Computed values

* CaCu$_{4}$Al$_{7}$Pb (C2), closely spaced impurity pair: PET-OMAD-S (machine-learned potential) pair interaction energy (negative = attractive) 0.061 eV
* Al4PAs2Sb (Amm2), N substituting for As, 1 in 12: PET-OMAD-S (machine-learned potential) substitution energy -0.38 eV